Simulation summary

compound, space group, method, remark, unscreened plasma frequency along c [eV]
Ta2Ti2GeSi, P4mm, PBEsol, doubtful, 2.832
TiNi2Cu, I-4m2, r2SCAN, doubtful, 3.571